First-principles data

Q: What does r2SCAN+rVV10 give for C16H14N2O [No. 2]?
A: The splitting of the top two valence bands is 0.00 eV.

Q: What does r2SCAN+rVV10 give for potassium cerium mercury sulfide (K2CeHgS4) [No. 10]?
A: The splitting of the top two valence bands is 0.58 eV.

Q: What does r2SCAN+rVV10 give for Bi2Cu2Al2S3Cl8 [P63/m]?
A: The splitting of the top two valence bands is 0.00 eV.

Task: estimate the r2SCAN result for LiBi(CO3)2 [No. 148].
Answer: splitting of the top two valence bands 0.67 eV

Task: estimate the r2SCAN result for ZnAl2Se3S [P1].
Answer: splitting of the top two valence bands 0.01 eV

Task: estimate the r2SCAN+rVV10 result for cesium zinc chloride (Cs3ZnCl5) [No. 140].
Answer: splitting of the top two valence bands 0.00 eV

Task: estimate the r2SCAN+rVV10 result for potassium tin chloride (KSn3Cl7) [No. 12].
Answer: splitting of the top two valence bands 0.18 eV

Task: estimate the r2SCAN+rVV10 result for thallium yttrium indium bromide (Tl2YInBr6) [No. 146].
Answer: splitting of the top two valence bands 0.92 eV

Task: estimate the r2SCAN+rVV10 result for Dy2CdTe4 [Fd-3m].
Answer: splitting of the top two valence bands 0.00 eV

Task: estimate the r2SCAN+rVV10 result for potassium thallium iodide (KTlI2) [No. 166].
Answer: splitting of the top two valence bands 0.64 eV

Q: What does r2SCAN+rVV10 give for SrAu2SiTe4 [No. 23]?
A: The splitting of the top two valence bands is 0.81 eV.

Task: estimate the r2SCAN+rVV10 result for trifluoromethyl iodide (CIF3) [No. 64].
Answer: splitting of the top two valence bands 0.00 eV

Q: What does r2SCAN give for Sr2Mg(BO3)2 [No. 12]?
A: The splitting of the top two valence bands is 0.00 eV.

Q: What does r2SCAN+rVV10 give for hydrogen azide (N3H) [No. 9]?
A: The splitting of the top two valence bands is 0.00 eV.

Q: What does r2SCAN give for half-Heusler ScPtSb?
A: The splitting of the top two valence bands is 0.00 eV.

Q: What does r2SCAN give for lithium tantalum oxide (LiTaO2) [No. 194]?
A: The splitting of the top two valence bands is 0.32 eV.

Task: estimate the r2SCAN result for dicopper oxide (Cu2O) [No. 141].
Answer: splitting of the top two valence bands 0.00 eV

Task: estimate the r2SCAN+rVV10 result for C13H12O2S2 [No. 2].
Answer: splitting of the top two valence bands 0.16 eV

Task: estimate the r2SCAN result for monoclinic germanium oxide [No. 14].
Answer: splitting of the top two valence bands 0.00 eV

Task: estimate the r2SCAN result for cubic perovskite rubidium zinc fluoride.
Answer: splitting of the top two valence bands 0.00 eV

Task: estimate the r2SCAN result for LaMoO4Br [No. 7].
Answer: splitting of the top two valence bands 0.33 eV

Task: estimate the r2SCAN result for CsPbScF6 [P312].
Answer: splitting of the top two valence bands 1.42 eV

Task: estimate the r2SCAN result for barium silver scandium sulfide (BaAgScS3) [No. 63].
Answer: splitting of the top two valence bands 0.05 eV

Q: What does r2SCAN+rVV10 give for C14H12Br4 [P-1]?
A: The splitting of the top two valence bands is 0.47 eV.